Computed values

strontium zinc oxide SrZnO₂ in Pnma by r2SCAN meta-GGA => static dielectric constant 13.0
SrRuO4 in P2/c by HSE06 hybrid DFT => computed band gap 2.07 eV
zincblende AlP in F4̄3m by r2SCAN meta-GGA => density 2.34 g/cm³, energy above competing phases -589 meV/atom, cohesive energy 4.24 eV/atom [lab value: density = 2.4 g/cm³ (cubic, 300 K), cohesive energy = 4.26 eV per atom]
RbTiTaO5 in Pnma by HSE06 hybrid DFT => volume 14.7 Å³/atom